{"compound": "unsupported (10-10) slab of corundum-type α-Al2O3 (space group R-3c) containing 13 cation layers", "system": "orientation given in the axes of a 4.8 × 4.8 × 13.0 Å cell, both faces clean", "method": "r2SCAN+rVV10", "remark": "not checked against measurements", "mean bond length in cation plane 1 from each surface, averaged over both sides [Å]": 1.806, "mean bond length in cation plane 2 from each surface, averaged over both sides [Å]": 1.876, "mean bond length in cation plane 3 from each surface, averaged over both sides [Å]": 1.890, "mean bond length in cation plane 4 from each surface, averaged over both sides [Å]": 1.897, "mean bond length in cation plane 5 from each surface, averaged over both sides [Å]": 1.901, "mean bond length in cation plane 6 from each surface, averaged over both sides [Å]": 1.900}
{"compound": "aqueous-phase Ge–H bond breaking by the OH⁻ ion in GeH(GeH3)F-H (a molecular model of germanium)", "system": "3 additional explicit water molecules, 1 M etchant, associative mechanism", "method": "PBE0-D3(BJ)/SMD//B3LYP-D4", "remark": "this method missed its lab check; in ωB97M-V/SMD it lies below a neighboring minimum, so is no barrier from that side", "TS3 free energy referenced to the free reactants (H transfer, 25 °C) [kJ/mol]": 85.9}
{"compound": "solid Pd(C8H11O2)2 (C8H11O2 has SMILES CC(=O)C1=C([O-])CCCC1)", "system": "molecular crystal, space group Pbca, 4 formula units per primitive cell", "method": "r2SCAN-D4//rev-vdW-DF2", "remark": "the same calculation in rev-vdW-DF2 missed its lab check on differences between like compounds", "sublimation energy at 0 K without ZPE [kJ/mol]": 156.2, "approximate solid-to-gas enthalpy change at 298 K (static energy change − 2RT) [kJ/mol]": 151.3, "DFT-D4 dispersion term in the electronic sublimation energy [kJ/mol]": 92.0}
{"compound": "the reaction Zn(C2H5)(hfac)* → Zn(hfac)* + C2H5* on Ru(0001)", "system": "hfac: hexafluoroacetylacetonate", "method": "r2SCAN+rVV10//rev-vdW-DF2", "remark": "this method puts whole depositions too far uphill", "energy change of the surface reaction, each species adsorbed on its own [eV]": -0.38}
{"compound": "wurtzite gallium mononitride", "system": "N antisite on the Ga site, spin magnetic moments of 1 and 2 μB in charge states -1 and -2, respectively", "method": "HISS", "remark": "the spin is unsure", "offset ΔQ of the potential energy curve minima for charge states -1 and -2 [amu^½ Å]": 1.71, "largest shift in atomic position between the relaxed -1 and -2 charge states [Å]": 0.13}
{"compound": "Ir4Si5", "space_group": "P21/m", "method": "r2SCAN+rVV10//rev-vdW-DF2", "remark": "not checked against measurements", "Gf at 200 °C (harmonic phonon calculation) [eV per atom]": -0.704, "Gf at 300 °C (harmonic phonon calculation) [eV per atom]": -0.704, "Gf at 400 °C (harmonic phonon calculation) [eV per atom]": -0.704}
{"compound": "indium gallium zinc oxide (InGaZnO4)", "space_group": "No. 10", "system": "In-site vacancy neighboring N replacing O, Ga and Zn ordered in rows, charge 0, spin 1, on the In site with 6 O at a mean 2.19 Å and the O site with 1 Ga and 3 In at a mean 2.15 Å, about C1 symmetry, nucleus: In with 5 O at 2.10 to 2.24 Å and 1 N at 2.36 Å, 2.36 Å from the atom with the most spin", "method": "PBEsol on HSE06 geometries", "indium-115 quadrupole coupling constant eQV_zz/h [MHz]": 173, "net unpaired spin inside the atomic Voronoi polyhedron [electrons]": 0.046}
{"compound": "gas-phase dissociation CH2=CMeCOOMe → CH3C(CH2)CO + OCH3", "system": "parent molecule: methyl methacrylate", "method": "r2SCAN-D4//ωB97X-D3(BJ)", "remark": "not checked against measurements", "bond strength (BDE, 0 K) [eV]": 3.95}
{"compound": "OH-terminated amorphous SiO2 (4.1 OH nm⁻²)", "system": "reaction C2H5O* + H* → EtOH at a full inhibitor layer of ethanol (bound by EtOH + OH* → C2H5O* + H2O; 3.4 per nm²), 1.45 nm² supercell", "method": "rev-vdW-DF2//r2SCAN+rVV10", "remark": "r2SCAN+rVV10 missed its lab check on layers' densities and losses; a lower path may exist; one patch of a glass that a learned potential made; the products lie above the transition state; the slab has a lower form", "activation energy barrier [eV]": 1.51}
{"compound": "AlN(10-10) passivated with one NH2 group on every outermost Al and one H atom on every outermost N", "system": "band of the rock of NH2 bonded to Al (mixed with the wag of NH2 bonded to Al; the lower in wavenumber of 2 such; 4 modes per cell) at the reacting site after the step N-H* + HfCl4 → N-HfCl3* + HCl, cell area 0.9 nm²", "method": "HSE06-D3(BJ)", "remark": "the product may have lower forms; less sure, as it couples to atoms that were held", "intensity-weighted centroid of the harmonic frequencies [cm-1]": 693}
{"compound": "dissociative electron attachment to gas-phase SeCl(NCO) yielding Cl⁻ and Se(NCO)", "method": "PBE0-D3(BJ)//ωB97X-D3(BJ)", "remark": "not checked against measurements", "thermodynamic threshold energy at 0 K [eV]": -1.00}
{"compound": "4-layer MoSe2 film with an AbA/BcB/AbA/BaB stacking sequence", "system": "anion positions in capital letters, lowest atomic plane first", "method": "r2SCAN+rVV10", "remark": "not checked against measurements", "Ev(Γ) vs. top-surface vacuum level [eV]": -5.224, "layer-projected weight of the valence band maximum (VBM) on layer 1 from the bottom [%]": 12, "layer-projected weight of the valence band maximum (VBM) on layer 2 from the bottom [%]": 48, "layer-projected weight of the valence band maximum (VBM) on layer 3 from the bottom [%]": 34, "layer-projected weight of the valence band maximum (VBM) on layer 4 from the bottom [%]": 6, "conduction-band minimum (CBM) located 0.56 of the way from Γ to K, measured from the upper-surface vacuum level [eV]": -4.102}
{"compound": "a free-standing (011) film of 8 cation layers cut from monoclinic (P21/c) HfO2", "system": "at -1.5% biaxial strain, bare", "method": "r2SCAN+rVV10", "remark": "not checked against measurements", "surface energy per unit area (mean of both faces, relative to the equally strained crystal) [J/m^2]": 2.02, "ΔE vs. unstrained bulk m-phase (P21/c) [meV per cation]": 588.2, "E_rel of the parent bulk at equal strain (ref. unstrained bulk m-phase, P21/c) [meV per cation]": 17.0, "unsigned vacuum potential jump ΔV_vac between opposite faces [eV]": 0.00}
{"compound": "In-Ga-Zn oxide (amorphous, 1:3:6 metal atomic ratio)", "system": "O atom (bonded to 1 In, 1 Ga and 1 Zn; 1.67 Å from the defect) at interstitial H (charge -1; as a hydroxyl; nearest metals Ga at 2.4 Å, Zn at 2.6 Å, In at 2.7 Å, In at 2.7 Å and Zn at 3.0 Å)", "method": "LAK on r2SCAN geometries", "remark": "such values missed their lab check; a learned potential made the glass; metals trap two of the electrons, and in HSE06 such forms are almost never as stable as charge +1", "¹⁷O C_Q [MHz]": -4.46}
{"compound": "Si2ON2", "space_group": "Cmc21", "system": "C on N's site", "method": "r2SCAN with HSE06 band edges", "remark": "the carriers may be the host's own; a charge may not be stable; this method missed its lab check", "highest stable charge q [e]": 1}
{"compound": "gas-phase reaction TiF4(OH2) → TiF4 + H2O", "method": "ωB97M(2)//PBE0-D3(BJ)", "remark": "not checked against measurements", "ΔH_diss(298 K) of the bond [kJ/mol]": 46.9}
{"compound": "Ni in place of one Si atom 4.9 Å below the Ni/Si-terminated NiSi(111) surface", "system": "indices refer to a cell with b < a < c", "method": "rev-vdW-DF2", "remark": "this method missed its lab check on pure metals", "Ni-for-Si replacement energy (reference states: ferromagnetic solid for Ni, elemental solid for Si) [eV]": 1.45}
{"compound": "famatinite-type Cu3AsSe4", "system": "crystal structure from r2SCAN", "method": "r2SCAN + spin-orbit coupling", "ρλ along the a axis at constant λ [×10⁻¹⁶ Ω m²]": 49.1, "resistivity–mean free path product for transport along c, constant-λ approximation [×10⁻¹⁶ Ω m²]": 60.7, "constant-mean-free-path ρλ (harmonic mean over the three principal axes) [×10⁻¹⁶ Ω m²]": 52.4}
{"compound": "wurtzite ZnO", "space_group": "P63mc", "system": "F on O's site next to a vacancy of Zn, charge +1, spin 1, about Cs symmetry, nucleus: O with 3 Zn at 2.00 to 2.02 Å, with the most spin, mean of 2 alike", "method": "HSE06", "¹⁷O HFC principal value Aii (lowest in magnitude) [MHz]": 35.6, "¹⁷O HFC principal value Aii (second largest in magnitude) [MHz]": 35.8, "¹⁷O A-tensor eigenvalue of largest magnitude [MHz]": -152, "A_iso^core(¹⁷O) [MHz]": 53.9}
{"compound": "interstitial Ni in amorphous Al2O3", "system": "in charge state +3, EF = (E_VBM + E_CBM)/2, averaged over the most favourable site per cell", "method": "r2SCAN", "remark": "not checked against measurements; a learned potential made the glass; charge or spin leaves the guest in some cells; an electronic state is unsure; the glass settled further in some cells", "insertion energy relative to bulk Ni [eV]": 4.36, "incorporation energy relative to an isolated Ni atom [eV]": -0.23}
{"compound": "pseudomorphic Cu/TiC(100) with a clean substrate surface", "method": "r2SCAN+rVV10", "remark": "this method missed its lab check on wetting", "energy change per atom on transferring metal from its unstrained bulk to monolayer 1 (negative when it wets) [eV]": 0.89, "layer-resolved formation energy per atom, ML 2, relative to unstrained bulk metal [eV]": -0.44, "layer-resolved formation energy per atom, ML 3, relative to unstrained bulk metal [eV]": 0.27, "γ(1 ML/substrate) − γ(bare substrate), with μ_metal = E_bulk [J/m^2]": 1.54, "cohesive energy per atom of the first monolayer on the substrate, including film–substrate bonding, vs. free atoms (positive = bound) [eV]": 3.24}
{"compound": "hydroxylated anatase-phase TiO2 (001), terminal OH site density 4.7 per nm²", "system": "reaction O-H* + TiCl4 → O-TiCl3* + HCl (first ligand exchange), 1.28 nm² surface cell", "method": "RPBE//r2SCAN+rVV10", "remark": "r2SCAN+rVV10 missed its lab check on barriers; a more strongly bound state lies off this path; other bonds change too", "Ea from the adsorbed state [eV]": 0.15, "energetic span of the reaction path, desorption included (largest rise from any state to a later one) [eV]": 0.36}
{"compound": "molybdenum (Mo)", "space_group": "No. 229", "system": "(3 3 -2) surface plane, non-reconstructed, misoriented from the (110) plane", "method": "RPBE on rescaled PBEsol geometries", "remark": "not checked against measurements", "surface energy per unit area [J/m^2]": 2.83}
{"compound": "parallel bilayer of PtS2 on H-MoTe2 midway between AbA BcA and AbA CaB stacking", "system": "anion positions in capital letters, lowest plane first, strained to remove the lattice mismatch", "method": "rev-vdW-DF2", "remark": "not checked against measurements", "electrostatic potential step Δφ across the slab (vacuum above minus below) [mV]": -327.9}